First-principles data

gas-phase conversion of Al(CH<sub>3</sub>)<sub>2</sub>Cl to Al(CH<sub>3</sub>)<sub>2</sub>Br via protonolysis by HBr with release of HCl / ωB97X-D3(BJ) / d(Al–Br) of the new bond in the first product 2.27 Å / Al–Br Mayer bond order in the first product (new bond) 1.12 / first product's Hirshfeld charge on aluminum 0.55 e / distance between the newly bonded H and Cl atoms in the second product 1.28 Å / MBO(H–Cl) for the new bond in the second product 0.99
ZrSiO4 (space group I41/amd), N on O's site next to P on Si's site, charge -1, spin 1/2, about C1 symmetry, nucleus: N with 1 P at 1.56 Å and 2 Zr at 2.11 to 2.21 Å, part of the defect, 4.37 Å from the atom with the most spin / r²SCAN on HSE06 geometries (remark: this charge is never the stable one) / ¹⁴N quadrupole coupling constant e²qQ/h 1.42 MHz / local spin population from Voronoi analysis 0.000 electrons
aqueous [Zr(C5H8NO2)(OH)3(H2O)], distorted octahedral, singlet, ligand bound by 1 amine N and 1 carboxyl O; ligand, in any protonation state: L-prolinate / ωB97M-V/SMD//B3LYP-D4 with no outer waters / E(HOMO) -10.012 eV / ε<sub>LUMO</sub> (orbital may be diffuse) 0.645 eV / continuum solvation free energy ΔG<sub>solv</sub> -173.6 kJ mol⁻¹ / magnitude of the dipole moment 13.26 D
(0001) surface of fluorinated α-Al<sub>2</sub>O<sub>3</sub>, 10.2 F atoms/nm², top Al atom (originally bonded to 3 F and 3 O) carrying 3 OH (the surface has 3 F fewer), reconstructed surface, 1.37 nm² cell / r²SCAN+rVV10 (remark: a state may be metastable; the surface has many rebuilt forms, and lower ones may exist) / Bader charge of the Al atom 2.60 e / overall QTAIM (Bader) charge of the ligands -2.56 e / outward movement of the Al atom 0.08 Å / shortest aluminum–surface bond length 1.92 Å / CN of Al to the surface (remaining bonds, excluding ligands) 3